Simulation summary

formula & space group & theory & remark & net moment [μB per atom] \\
\hline
CeCoB$_4$ & Cmmm, #65 & DFT (r2SCAN) & - & 0.00 \\
FeGa$_2$N$_3$ & Cmc2$_1$, #36 & DFT (r2SCAN) & - & 0.00 \\
TaO$_2$(NO$_3$) & Pnma, #62 & r2SCAN+rVV10 & - & 0.00 \\
Fe$_6$GaGe & P4/mmm, #123 & DFT (r2SCAN) & - & 1.90 \\
Mn$_2$GeTaSe$_6$ & P3, #143 & r2SCAN+rVV10 & the magnetic order is undecided & 0.45 \\
ZrC$_2$O$_5$ & P$\bar{1}$, #2 & r2SCAN+rVV10 & - & 0.00 \\
Hf$_2$TiO$_6$ & C2/c, #15 & DFT (r2SCAN) & - & 0.00 \\
Zr4W2Re7 & R-3m & DFT (r2SCAN) & - & 0.00 \\
Zn$_2$MnSnO$_6$ & R3, #146 & r2SCAN+U+rVV10 & - & 0.30 \\
ScOsO$_4$ & I$\bar{4}$m2, #119 & hybrid DFT (HSE06) & - & 0.00 \\
MnCr$_2$VTe$_6$ & R$\bar{3}$, #148 & DFT (r2SCAN) & - & 1.21 \\
RbFeSiO$_4$ & I$\bar{4}$, #82 & r2SCAN+U & - & 0.00 \\
Sr$_3$VSb$_3$ & P$\bar{1}$, #2 & DFT (r2SCAN) & the magnetic order is undecided & 0.00 \\
FeSc$_2$TaS$_6$ & I4$_1$/amd, #141 & r2SCAN+rVV10 & - & 0.00 \\
HfZr$_2$ & P6$_3$/mmc, #194 & DFT (r2SCAN) & - & 0.00 \\
SrBi$_3$ & Pm$\bar{3}$m, #221 & DFT (r2SCAN) & - & 0.00 \\
PbMg$_2$O$_4$ & Fd$\bar{3}$m, #227 & DFT (r2SCAN) & - & 0.00 \\
PtTi$_2$O$_6$ & Pnnm, #58 & DFT (r2SCAN) & - & 0.00 \\
HfV(BO$_3$)$_2$ & R$\bar{3}$, #148 & r2SCAN+U & - & 0.00 \\
BaSiBi & Cmcm & DFT (r2SCAN) & - & 0.00 \\
PtAu$_2$O$_5$ & Cmmm, #65 & DFT (r2SCAN) & - & 0.00 \\
Ba$_3$RhSe$_5$ & P$\bar{6}$2c, #190 & DFT (r2SCAN) & - & 0.00 \\
YPtTiTe5 & P21/m & r2SCAN+rVV10 & the magnetic order is undecided & 0.13 \\
CrCoIrPdPtZn$_3$ & P4mm, #99 & DFT (r2SCAN) & - & 0.23 \\